DFT results

Q: What does r²SCAN give for Ca$_4$BiS$_2$Br (I4/mmm, tetragonal)?
A: The hole eff. mass (directional harmonic avg.) is 0.426 m_0 and the highest zone-center phonon frequency of the computed cell is 242.3 cm-1.

Q: What does EAM (force field) give for Zr$_4$PtCu (Cmmm, orthorhombic) (remark: doubtful: it relaxed to a cell whose proportions differ from the given one's by over 8%)?
A: The K$_0$ is 119 GPa.

Q: What does r2SCAN+SOC give for PbSn$_2$Se$_2$Te (P3m1, trigonal) (remark: doubtful: it includes the strain energy of another functional's geometry)?
A: The ΔE$_f$ is -0.40 eV per atom.

Q: What does r²SCAN give for Zr$_2$B (R3m, rhombohedral)?
A: The density of states within about 0.2 eV of the Fermi energy is 0.651 states/eV per atom, the free-carrier plasma energy averaged over all directions is 3.303 eV, the in-plane Drude plasma frequency is 3.826 eV, the ω$_p$ ∥ c is 1.856 eV, the orientation-averaged ρλ product is 17.06 10⁻¹⁶ Ω m² and the ab-plane ρ × λ is 13.16 10⁻¹⁶ Ω m².